Calculated properties

With r2SCAN+rVV10, we obtain for OH adsorbed on hydroxylated bixbyite Y2O3(111), with 3.1 bridging OH per nm² (coverage 0.52 per nm², intact) (remark: the gap nearly closes, so it's sensitive to the cell and method) a deformation energy of the surface of 1.45 eV, a deformation energy of the adsorbate of 0.01 eV, an interaction energy of the deformed adsorbate and surface of -3.31 eV, a nonlocal dispersion term of the adsorption energy of -0.10 eV, a zero-point energy change on adsorption of 0.11 eV and a highest harmonic wavenumber of the adsorbate of 3833 cm-1.

Calculations on Zr(NEtMe)4 adsorbed on bare NiSi(010), in the setting Pnma, whose b is the shortest axis (coverage 0.44 per nm², intact) with r2SCAN+rVV10 (remark: partly dissociated, with a bond stretched by over 18%; the thin slab distorts; the surface is metastable, as it has a lower form) yield a deformation energy of the surface of 0.29 eV, a deformation energy of the adsorbate of 3.60 eV, an interaction energy of the deformed adsorbate and surface of -7.48 eV and a nonlocal dispersion term of the adsorption energy of -1.34 eV.

With r2SCAN+rVV10, we obtain for WOCl4 on H-terminated Si(111), all top-layer Si dangling bonds capped by H (coverage 0.87 per nm², intact) (remark: the gap nearly closes, so it's sensitive to the cell and method) a deformation energy of the surface of 0.01 eV, a deformation energy of the adsorbate of 0.01 eV, an interaction energy of the deformed adsorbate and surface of -0.46 eV, a nonlocal dispersion term of the adsorption energy of -0.33 eV, a zero-point energy change on adsorption of 0.01 eV and a highest harmonic wavenumber of the adsorbate of 1059 cm-1.

Calculations on AlMe3 adsorbed on TiN(111), with a full layer of O in the places of the next N (coverage 1.08 per nm², intact) with r2SCAN+rVV10 (remark: an idealized termination; at best metastable, as a reacted form is lower in r2SCAN+rVV10; a bond of the surface opens) yield a deformation energy of the surface of 1.67 eV, a deformation energy of the adsorbate of 1.59 eV, an interaction energy of the deformed adsorbate and surface of -4.35 eV and a nonlocal dispersion term of the adsorption energy of -0.34 eV.

Calculations on MeNH2 adsorbed on bare Ru(0001) (coverage 0.99 per nm², intact) with r2SCAN+rVV10 yield a deformation energy of the surface of 0.05 eV, a deformation energy of the adsorbate of 0.02 eV, an interaction energy of the deformed adsorbate and surface of -1.59 eV and a nonlocal dispersion term of the adsorption energy of -0.30 eV.

With r2SCAN+rVV10, we obtain for SiH2Cl2 on clean α-Al2O3(0001) (coverage 0.73 per nm², intact) (remark: at best metastable, as a reacted form is lower in r2SCAN+rVV10) a deformation energy of the surface of 0.30 eV, a deformation energy of the adsorbate of 0.12 eV, an interaction energy of the deformed adsorbate and surface of -1.35 eV, a nonlocal dispersion term of the adsorption energy of -0.32 eV, a zero-point energy change on adsorption of 0.02 eV and a highest harmonic wavenumber of the adsorbate of 2330 cm-1.

With r2SCAN+rVV10, we obtain for CoCp2 adsorbed on bare W(110) (coverage 0.88 per nm², intact) (remark: partly dissociated, with a bond stretched by over 18%) a deformation energy of the surface of 0.67 eV, a deformation energy of the adsorbate of 6.49 eV, an interaction energy of the deformed adsorbate and surface of -11.03 eV and a nonlocal dispersion term of the adsorption energy of -1.15 eV.

With r2SCAN+rVV10, we obtain for MoF6/β-Ga2O3(010) (clean surface) (coverage 0.73 per nm², intact) (remark: partly dissociated, with a bond stretched by over 18%; the surface is metastable, as it has a lower form; at best metastable, as a reacted form is lower in r2SCAN+rVV10; a bond of the surface opens) a deformation energy of the surface of 5.00 eV, a deformation energy of the adsorbate of 4.62 eV, an interaction energy of the deformed adsorbate and surface of -12.73 eV and a nonlocal dispersion term of the adsorption energy of -0.42 eV.

With r2SCAN+rVV10, we obtain for hexafluorobutadiene adsorbed on β-Si3N4(0001) with 6.0 OH and 6.0 NH per nm² (coverage 0.67 per nm², intact) (remark: the surface is metastable, as it has a lower form) a deformation energy of the surface of 0.01 eV, a deformation energy of the adsorbate of 0.02 eV, an interaction energy of the deformed adsorbate and surface of -0.59 eV and a nonlocal dispersion term of the adsorption energy of -0.34 eV.

With r2SCAN+rVV10, we obtain for SiH3(NiPr2) adsorbed on dried amorphous SiO2, with strained, exposed Si and 1.4 free OH per nm² (coverage 0.69 per nm², intact) (remark: one small patch, and a learned potential made the glass; the surface is metastable, as it has a lower form; at best metastable, as a reacted form is lower in r2SCAN+rVV10) a deformation energy of the surface of 1.31 eV, a deformation energy of the adsorbate of 0.69 eV, an interaction energy of the deformed adsorbate and surface of -3.50 eV and a nonlocal dispersion term of the adsorption energy of -0.57 eV.

Calculations on ZrCl4 adsorbate on the (110) face of fluorinated rutile SnO2, 4.7 terminal F/nm² and 4.7 bridging F/nm² (coverage 0.78 per nm², intact) with r2SCAN+rVV10 (remark: partly dissociated, with a bond stretched by over 18%; a bond of the surface opens) yield a deformation energy of the surface of 2.84 eV, a deformation energy of the adsorbate of 2.03 eV, an interaction energy of the deformed adsorbate and surface of -6.30 eV, a nonlocal dispersion term of the adsorption energy of -0.48 eV, a zero-point energy change on adsorption of 0.03 eV and a highest harmonic wavenumber of the adsorbate of 406 cm-1.

Calculations on Mo(CO)6 adsorbed on the clean m-HfO2(-111) surface (coverage 0.76 per nm², intact) with r2SCAN+rVV10 yield a deformation energy of the surface of 1.54 eV, a deformation energy of the adsorbate of 1.97 eV, an interaction energy of the deformed adsorbate and surface of -5.04 eV and a nonlocal dispersion term of the adsorption energy of -0.63 eV.